DFT (PBEsol) predicts that an ordered alloy with Bi on 1 of 16 Cu sites in copper (Cu) [No. 225] (neutral Cu15Bi cell of space group Im-3m, uniaxial tension along [110], other stress components relaxed) has a tensile stress (true) at 1% extension of 1.03 GPa, a tensile stress (true) at 2.5% extension of 2.31 GPa, a tensile stress (true) at 5% extension of 3.40 GPa, a tensile stress (true) at 6.2% extension of 3.58 GPa, a tensile stress (true) at 6.8% extension of 3.64 GPa and a tensile stress (true) at 7.5% extension of 3.60 GPa.